DFT results

FeNi5 (space group P4/mmm), (110)-oriented surface, d_slab = 5.2 Å by DFT (LDA) -> vacuum work function 4.89 eV
NbMo3 (space group Fm-3m), (110) surface, 6.7 Å film by DFT (r2SCAN) -> vacuum work function 4.70 eV